[PBE] ScLaSi in I4/mmm, tetragonal, (100) slab, 4.3 Å thick film: electron work function = 2.82 eV
[RPBE] Al₂CoIr in Fm-3m, cubic, (110) slab, 8.3 Å thick film: electron work function = 4.81 eV
[RPBE] orthorhombic platinum silicide in Pnma, orthorhombic, (001) slab, 6.0 Å thick film: electron work function = 4.65 eV; vs lab value: PtSi (Pnma): work function = 4.97 eV
[PBE] NiBaS₂ in P4/nmm, tetragonal, (100) slab, 4.3 Å thick film: electron work function = 3.92 eV
[PBEsol] TaVC2 in P4/mmm, (110) surface, 4.3 Å film: electron work function = 3.63 eV
[PBEsol] V3B4 in Immm, (100) surface, 4.4 Å film: electron work function = 4.75 eV
[rev-vdW-DF2] FeB-type titanium monosilicide, (001) slab, 9.9 Å thick film: electron work function = 4.32 eV
[PBE] Ti2MoAl in Fm-3m, (110) surface, 4.4 Å film: electron work function = 4.24 eV